Formula, Space group, Case, Method, Remark, Result
Nb₆CN₂, -, "thin (101̄0)-oriented layer, ca. 9 Å thick, in the ordered crystal's own setting, outermost Nb sites occupied by Ta", HSE06, -, DOS within ~0.2 eV of EF 0.489 states/eV per atom
HfAgZn, -, "thin (112̄0)-oriented layer, roughly 9 angstroms thick", HSE06, -, DOS within ~0.2 eV of EF 0.744 states/eV per atom
CoNi₃ (112̄0), P6̄m2, t_film = 7.4 Å, r²SCAN, -, DOS within ~0.2 eV of EF 0.940 states/eV per atom; spin polarization around the Fermi energy -65.89 %; largest local magnetic moment (spin contribution) 2.118 Bohr magnetons
Cr₂AgS₄ (001), C2/m, t_film = 5.3 Å, LDA, -, DOS within ~0.2 eV of EF 0.749 states/eV per atom
Ca5Zn4Ge, P4/mmm, "(110) surface, 5.1 Å film", LDA, -, DOS within ~0.2 eV of EF 0.663 states/eV per atom
Ta2Nb2Ru, I4/mmm, "(101) surface, 9.4 Å film", r²SCAN+SOC, -, DOS within ~0.2 eV of EF 0.684 states/eV per atom
Cr2NiB2, Immm, -, PBEsol, -, "DOS within ~0.2 eV of EF 0.568 states/eV per atom; shear modulus (VRH average) 187.6 GPa; isotropic Young's modulus in the Voigt–Reuss–Hill (VRH) scheme 467.2 GPa; ν_VRH 0.245; polycrystalline longitudinal sound velocity 8.836 km/s; speed of sound (shear waves, polycrystal) 5.135 km/s"
LaPtGa3, I4mm, "(100) surface, 10.8 Å film", r²SCAN, -, DOS within ~0.2 eV of EF 0.537 states/eV per atom
InAlPSb (001), P2₁/m, t_film = 9.7 Å, TASK, -, DOS within ~0.2 eV of EF 0.345 states/eV per atom
L10 VPt (110), -, t_film = 17.0 Å, PBEsol, -, DOS within ~0.2 eV of EF 0.905 states/eV per atom
Zr₃Ru₂Si₄ (010), C2/m, t_film = 8.0 Å, PBEsol, -, DOS within ~0.2 eV of EF 0.743 states/eV per atom
Sc₄Ir₂Rh (0001), R3̄m, t_film = 21.9 Å, HSE06, -, DOS within ~0.2 eV of EF 0.514 states/eV per atom
ScFeSi (100), I4/mmm, t_film = 3.8 Å, PBEsol, -, DOS within ~0.2 eV of EF 1.106 states/eV per atom; spin polarization around the Fermi energy -30.07 %; largest local magnetic moment (spin contribution) 2.123 Bohr magnetons
MoPt3Ni3, P63/m, "(0001) surface, 4.3 Å film", vdW-DF2, -, DOS within ~0.2 eV of EF 1.179 states/eV per atom
SrZn₂, -, "thin (101̄1)-oriented layer, roughly 14 Å in thickness, outermost Sr sites occupied by Ba", HSE06, -, DOS within ~0.2 eV of EF 0.810 states/eV per atom
Zr₂TiNbN₄ (110), P4mm, t_film = 6.7 Å, PBEsol, doubtful, DOS within ~0.2 eV of EF 0.450 states/eV per atom
Ir₃ZnGa₂, P4/mmm, -, HSE06, -, DOS within ~0.2 eV of EF 0.152 states/eV per atom
TaRhCoZn (100), I4̄m2, t_film = 4.0 Å, LDA, -, DOS within ~0.2 eV of EF 0.797 states/eV per atom
CoAg₂Cu (112̄0), R3m, t_film = 6.8 Å, PBEsol, -, DOS within ~0.2 eV of EF 0.706 states/eV per atom; spin polarization around the Fermi energy -54.31 %; largest local magnetic moment (spin contribution) 1.819 Bohr magnetons
MgHf₂In₃ (110), P4/mmm, t_film = 4.4 Å, r²SCAN, -, DOS within ~0.2 eV of EF 0.975 states/eV per atom
NiCu₅ (101̄0), P3̄m1, t_film = 8.7 Å, HISS, -, DOS within ~0.2 eV of EF 0.218 states/eV per atom; spin polarization around the Fermi energy -2.86 %; largest local magnetic moment (spin contribution) 0.976 Bohr magnetons
MoNi₃ (101̄0), P6₃/mmc, t_film = 4.3 Å, HSE06, -, DOS within ~0.2 eV of EF 0.433 states/eV per atom
Mg₃TiNi₄ (110), P4/mmm, t_film = 6.3 Å, HISS, -, DOS within ~0.2 eV of EF 0.418 states/eV per atom
FeNi₅ (101), P4/mmm, t_film = 11.9 Å, SOGGA, -, DOS within ~0.2 eV of EF 1.347 states/eV per atom; spin polarization around the Fermi energy -74.43 %; largest local magnetic moment (spin contribution) 2.789 Bohr magnetons